| crystal | space group | system | measured | functional | remark | computed electronic band gap [eV] |
|---|---|---|---|---|---|---|
| Y3Ta2N5O2 | I4/mmm | - | - | DFT-PBEsol | - | 0.32 |
| LiO3 | Imm2 | +3.6% shear strain between [010] and [100] | - | vdW-DF-cx | - | 0.00 |
| H4GeNCl3 | R3 | on the lattice of H4SnNCl3 | - | DD-r²SCANH | - | 5.27 |
| Mo2Ir3Au3 | Pmmn | - | - | PBEsol+DMFT | - | 0.00 |
| LiAl2NbO6 | R3 | - | - | DFT-PBEsol | - | 3.56 |
| CrBi4Te7 | C2/m | +1.6% biaxial strain in the (010) plane | - | PBEsol+DMFT | - | 0.00 |
| In2MnSn2S6 | C2/m | - | - | DFT-PBEsol | - | 0.00 |
| Cd2Ta3O8 | C2/m | - | - | DFT (LDA) | - | 0.00 |
| As2Ir2O7 | Fd-3m | - | - | DFT-r2SCAN | - | 0.00 |
| Ta2WN3 | P3 | - | - | DFT-r2SCAN | - | 0.00 |
| BaAu2SiS3Se | P1 | - | - | DFT-HSE06 | - | 1.82 |
| Si2CP4 | Aea2 | +3.6% shear strain between [010] and [100] | - | DFT-PBEsol | - | 0.00 |
| LuF3 | P6_3/mmc | - | - | LC-ωPBE | - | 15.41 |
| PbPdSe2O6 | C2/c | - | - | DFT-r2SCAN | - | 1.67 |
| BTe3O3F15 | P6_3/m | +1.5% biaxial strain in the (0001) plane | - | GW (G₀W₀@r²SCAN) | - | 9.10 |
| CoAu2Al2 | I4/mmm | - | - | DFT-PBEsol | - | 0.00 |
| MgAu2F12 | P-4m2 | at 1.5 GPa | - | B3LYP | - | 3.50 |
| NaPuCO5 | P6_3/mmc | +1.2% biaxial strain in the (11-20) plane | - | DFT-PBEsol | - | 0.69 |
| Sr2LaTaO6 | C2/m | - | - | DFT-r2SCAN | - | 4.13 |
| Ga2Al2NP3 | P3m1 | +3% uniaxial strain along [0001] | - | B3PW91 | - | 1.10 |
| 1T-PdSe2 | - | +2.4% shear strain between [0001] and [1-100] | unstrained PdSe2 (distorted pyrite-type orthorhombic, Pbca): band gap = 0.4 eV | DFT-HSE06 | - | 0.00 |
| Mn3B7O13Br | F-43c | spins parallel | - | PBEsol0 | - | 5.35 |
| LaBiTe | P4/nmm | - | - | rVV10 | - | 0.00 |
| AgIn | R-3m | - | - | PBEsol+D3(BJ) | - | 0.00 |
| BiCN2F | Cmcm | - | - | MS1 | - | 1.61 |
| Ga2Al2N3Sb | R3m | - | - | DFT-HSE06 | - | 0.00 |
| Ti4CoCu | P4/mmm | - | - | PBEsol+DMFT | - | 0.00 |
| Zr2W2N3 | C2/m | - | - | BLYP | - | 0.00 |
| Ir7Sn | Fm-3m | - | - | WC | - | 0.00 |
| ZrMo2Se4Te2 | Cm | - | - | optB88-vdW | - | 0.00 |
| SmNiSi | I4_1md | - | - | DFT-HSE06 | - | 0.00 |
| IrSeBr | Pmmn | on the lattice of IrSBr | - | r²SCAN+rVV10 | doubtful: the gap is so narrow that the bands may be crossed or inverted | 0.08 |